{"compound": "CTa", "space_group": "Fm-3m", "system": "I bound to the C vacancy, I with 6 Ta and 12 C neighbors", "method": "DFT (r2SCAN)", "energy quantum of the softest of the three localised iodine vibrations with the host held fixed [meV]": 29, "intermediate ħω of the three localized I modes in a rigid host lattice [meV]": 29, "highest vibrational mode energy ħω of I (host atoms fixed) [meV]": 29}
{"compound": "Si2Ti", "space_group": "Fddd", "system": "I bound to the Si vacancy, I with 5 Ti and 9 Si neighbors", "method": "DFT (r2SCAN)", "energy quantum of the softest of the three localised iodine vibrations with the host held fixed [meV]": 21, "intermediate ħω of the three localized I modes in a rigid host lattice [meV]": 21, "highest vibrational mode energy ħω of I (host atoms fixed) [meV]": 24}
{"compound": "Ni", "space_group": "Fm-3m", "system": "I trapped at a vacancy, ferromagnetic, I next to 12 Ni", "method": "RPBE", "energy quantum of the softest of the three localised iodine vibrations with the host held fixed [meV]": 16, "intermediate ħω of the three localized I modes in a rigid host lattice [meV]": 16, "highest vibrational mode energy ħω of I (host atoms fixed) [meV]": 16}
{"compound": "TiSi", "space_group": "Pnma", "system": "I migration by the interstitial mechanism, at rest I takes a site of Si and pushes that atom out, at the highest saddle for diffusion in three dimensions, I next to 3 Si and 4 Ti, host Ti displaced off the lattice sites", "method": "DFT (r2SCAN)", "vibrational quantum of I for the lower of two modes orthogonal to the reaction coordinate (rigid host) [meV]": 23, "upper local-mode energy ħω_⊥ of iodine transverse to the path (frozen host) [meV]": 34}